CsCl-type ScZn by r²SCAN -> crystallographic density D$_{x}$ 4.96 g cm⁻³, energy relative to the most stable decomposition products -56 meV/atom, E$_{coh}$ per atom 3.16 eV per atom, Fermi-level density of states 0.75 per eV per atom
triclinic Cu$_{2}$CoO$_{4}$ in P-1 by r2SCANh -> E$_{form}$ -0.89 eV per atom
orthorhombic UNpWB$_{6}$ in Pbam by r²SCAN -> E$_{form}$ -0.57 eV per atom
monoclinic Mg$_{2}$InO$_{2}$(BO$_{3}$) in P2/m by r²SCAN -> magnetization M 0.00 Bohr magnetons per atom
Dy2O2Te in I4/mmm by GGA-PBE -> E$_{form}$ -2.96 eV per atom
tetragonal K$_{2}$Sr(OH)$_{2}$Se·6H$_{2}$O in P4mm by PBEsol, harmonic -> PBEsol frequency of the lowest zone-center optical mode (imaginary given as negative) 34 cm^-1, PBEsol maximum zone-center phonon frequency without the nonanalytic term 3697 cm^-1, PBEsol-calculated frequency of the lowest-lying cell-doubling phonon (negative for an unstable mode) -29 cm^-1, PBEsol minimum phonon frequency ω$_{min}$ (negative if imaginary, otherwise set to 0) -29 cm^-1, upper edge of the PBEsol phonon spectrum 3698 cm^-1
tetragonal Rb$_{2}$ScCl$_{5}$ in P4/mmm by G0W0 with spin-orbit coupling -> calculated E$_{gap}$ 6.81 eV
tetragonal EuWON$_{2}$ in P4/mmm by r²SCAN -> volume per atom 12.4 Å³ per atom